Computed values

formula, system, method, remark, third-intermediate (adduct) electronic energy relative to the reactants at infinite separation [kJ/mol], "relative electronic energy of TS4 (Si–O bond breaking, separated reactants set to zero) [kJ/mol]", electronic energy of the product complex relative to the isolated reactants [kJ/mol]
aqueous cleavage of the Si-O bond of Si(OSi(OH)3)F2-OSi(OH)3 (a cluster model of SiO2) by water (helped by H3PO4), "explicit solvation by 3 further H2O, 1 mol dm⁻³ etchant, by an associative mechanism", ωB97M-V/SMD//B3LYP-D4, this method missed its lab check, -32.9, -34.5, -45.6